Calculated properties

Compound; Case; Method; Remark; Result
amorphous Sb12In11Te77; -; r2SCAN+rVV10; a learned potential made the glass; specific mass 5.88 g/cc
a-SiN1.333; Sb_Si, avg. over sites; hybrid DFT (HSE06); "this method missed its lab check in oxides; a learned potential made the glass"; "vertical (Franck–Condon) +1 → 0 transition level above the VBM 2.79 eV; E_CBM − ε_vert(+1→0) 1.43 eV; vertical (Franck–Condon) 0 → +1 transition level above the VBM 0.50 eV; E_CBM − ε_vert(0→+1) 3.66 eV; vertical (Franck–Condon) 0 → -1 transition level above the VBM 2.93 eV; E_CBM − ε_vert(0→-1) 1.28 eV"
a-AlN; Gd_Al; hybrid DFT (HSE06); "this method missed its lab check in oxides; a learned potential made the glass; only 3 of 6 sites gave a value"; standard deviation of the vertical +1 → 0 trap level above the valence band edge, taken over sites 0.04 eV
a-Zr–Y–O (27.9 at.% Zr, 6.5 at.% Y and 65.6 at.% O); -; r2SCAN+rVV10; "a learned potential made the glass; this method failed its lab check; its conductivities tend to be low"; "thermal conductivity (Allen-Feldman, 300 K) 1.02 W/m·K; thermal diffusivity at 300 K 0.409 mm²/s"
a-LaAlO3; Cu_i, site average, E_F = E_v, relative to fcc Cu metal; DFT (r2SCAN); "the same calculation in HSE06 failed its lab check; a learned potential made the glass"; "formation energy E^f[X^q] at q = +3 -1.65 eV; formation energy E^f[X^q] at q = +2 -1.71 eV; formation energy E^f[X^q] at q = +1 -0.82 eV; formation energy E^f[X^q] at q = 0 2.66 eV; formation energy E^f[X^q] at q = -1 5.59 eV"
a-Si–B–O (24.6 at.% Si, 10.5 at.% B and 64.9 at.% O); -; r2SCAN+rVV10; a learned potential made the glass; "specific heat capacity in the harmonic approximation at 500 K 1.02 J/(g K); specific heat capacity in the harmonic approximation at 600 K 1.10 J/(g K)"
a-Si–Al–Zr–O–N (22.5 at.% Si, 11.7 at.% Al, 4.7 at.% Zr, 39.8 at.% O and 21.4 at.% N); -; r2SCAN+rVV10; "a learned potential made the glass; this method failed its lab check; its conductivities tend to be low"; "Allen–Feldman κ at 100 K 0.449 W/m·K; Allen–Feldman κ at 150 K 0.680 W/m·K; Allen–Feldman κ at 200 K 0.853 W/m·K; Allen–Feldman κ at 250 K 0.981 W/m·K; Allen–Feldman κ at 400 K 1.21 W/m·K; Allen–Feldman κ at 500 K 1.29 W/m·K"
a-Sn–Zn–Zr–O (21.4 at.% Sn, 14.5 at.% Zn, 2.3 at.% Zr and 61.8 at.% O); -; r2SCAN+rVV10; a learned potential made the glass; "specific heat capacity in the harmonic approximation at 100 K 0.177 J/(g K); specific heat capacity in the harmonic approximation at 150 K 0.261 J/(g K); specific heat capacity in the harmonic approximation at 200 K 0.327 J/(g K); specific heat capacity in the harmonic approximation at 250 K 0.375 J/(g K); specific heat capacity in the harmonic approximation at 300 K 0.410 J/(g K); specific heat capacity in the harmonic approximation at 400 K 0.454 J/(g K)"